Computed values

At the PBEsol on HSE06 geometries level, a Ga dangling bond (backed by three N) with Si in place of the Ga (charge +2; 1.6 Å into the Al0.25Ga0.75N from the interface at the metal face (0001) of Al0.25Ga0.75N; nearest its centre are Si at 0.0 Å, N at 1.7 Å and N at 1.7 Å) in a stack of SiO2 on the polar faces of Al0.25Ga0.75N (remark: atoms' shifts narrowly missed their lab check; one small model of the interface) shows a Ga 2p ΔBE due to the defect (initial state, single atom, r = 2.7 Å from the defect centre) of 1.19 eV, an Al 2p ΔBE due to the defect (initial state, single atom, r = 3.2 Å from the defect centre) of 1.07 eV, an initial-state ΔBE(Ga 2p) due to the defect (avg. of 2 atoms, 3.2 Å from defect center) of 0.91 eV, a Ga 2p ΔBE due to the defect (initial state, single atom, r = 3.3 Å from the defect centre) of 1.08 eV, an Al 2p ΔBE due to the defect (initial state, single atom, r = 3.4 Å from the defect centre) of 1.02 eV and a Ga 2p ΔBE due to the defect (initial state, single atom, r = 3.4 Å from the defect centre) of 0.96 eV.
At the PBEsol on HSE06 geometries level, a Ga dangling bond (backed by two As and one O) with added Cl (charge 0; 0.2 Å into the GaAs from the interface; nearest its centre are Cl at 1.1 Å, Ga at 1.1 Å and O at 2.4 Å) in a stack of Al₂O₃/GaAs(001) stack (Ga-terminated substrate) (remark: atoms' shifts narrowly missed their lab check; one small model of the interface) shows a Ga 2p ΔBE due to the defect (initial state, single atom, r = 1.1 Å from the defect centre) of 0.35 eV, an O 1s ΔBE due to the defect (initial state, single atom, r = 2.4 Å from the defect centre) of 0.21 eV, an As 3d ΔBE due to the defect (initial state, single atom, r = 2.7 Å from the defect centre) of 0.05 eV, an As 3d ΔBE due to the defect (initial state, single atom, r = 3.0 Å from the defect centre) of 0.10 eV, an Al 2p ΔBE due to the defect (initial state, single atom, r = 3.3 Å from the defect centre) of 0.09 eV and an O 1s ΔBE due to the defect (initial state, single atom, r = 3.3 Å from the defect centre) of -0.09 eV.